wurtzite GaN, Be-Ca pair (Be<sub>Ga</sub>–Ca<sub>Ga</sub>), charge -1, spin 1/2, about C1 symmetry, nucleus: Ga with 4 N at 1.91 to 1.98 Å, 1.98 Å from the atom with the most spin
functional: PBEsol on HSE06 geometries
remark: the isotropic part lacks core polarization
⁶⁹Ga isotropic hyperfine coupling: -69.1 MHz
⁶⁹Ga anisotropic hyperfine parameter b (A∥ = a + 2b): -2.51 MHz